Simulation summary

the Σ3 (552)‖(112)[11̄0] asymmetric tilt grain boundary in CsCl-type NiAl was studied in r2SCAN (remark: a lower structure may exist), where its nearest-neighbour Al–Al spacing (minimum) equals 2.60 Å, its smallest distance between an aluminum atom and any nickel atom equals 2.33 Å and its nearest-neighbour Ni–Ni spacing (minimum) equals 2.37 Å.

the Σ3 (331)/(5 5 11)[1-10] asymmetric tilt grain boundary in fcc Al was studied in r2SCAN, where its nearest-neighbour Al–Al spacing (minimum) equals 2.71 Å.

the (301)[010] symmetric tilt grain boundary in θ-CuAl2 was studied in r2SCAN (remark: may include another fault beside the boundary), where its nearest-neighbour Al–Al spacing (minimum) equals 2.63 Å, its smallest distance between an aluminum atom and any copper atom equals 2.41 Å and its nearest-neighbour Cu–Cu spacing (minimum) equals 2.37 Å.

Within r2SCAN, the Σ33 (441)[1-10] symmetric tilt grain boundary in CsCl-type IrAl is found to have a nearest-neighbour Al–Al spacing (minimum) of 2.50 Å, a smallest distance between an aluminum atom and any iridium atom of 2.37 Å and a nearest-neighbour Ir–Ir spacing (minimum) of 2.71 Å.

Within r2SCAN, the Σ7 (321)[-111] symmetric tilt grain boundary in CsCl-type RuAl is found to have a nearest-neighbour Al–Al spacing (minimum) of 2.70 Å, a smallest distance between an aluminum atom and any ruthenium atom of 2.43 Å and a nearest-neighbour Ru–Ru spacing (minimum) of 2.59 Å.